AlN, sheet / MS2 / ionisation energy 5.42 eV
TiPtS2Se2, sheet / r2SCAN (remark: doubtful) / ionisation energy 5.58 eV
GeI2, nanosheet / PBE / ionisation energy 5.98 eV
YLaGeI2, nanosheet, +1.5% biaxial strain in its plane / r2SCAN (remark: doubtful) / ionisation energy 5.10 eV
InFeO2Cl2, nanosheet / PBE (remark: doubtful) / ionisation energy 6.91 eV
Sb2S3, sheet, +1% biaxial strain in its plane / PBE / ionisation energy 6.12 eV
ordered W0.5Mo0.5Se2, nanosheet, +2.25% uniaxial strain along a shortest lattice vector, other dimensions held / PBE / ionisation energy 5.26 eV
PtHfSSe3, nanosheet, +2% biaxial strain in its plane / HSE06@PBE (remark: doubtful) / ionisation energy 6.02 eV
BN, nanosheet, +0.75% biaxial strain in its plane / PBE / ionisation energy 5.85 eV
HgBr2, nanosheet / HSE06@PBE / ionisation energy 7.81 eV
ZnCa2Cl6, nanosheet / PBE / ionisation energy 7.88 eV
BiSb3Se3Te3, nanosheet / rVV10 (remark: doubtful) / ionisation energy 5.60 eV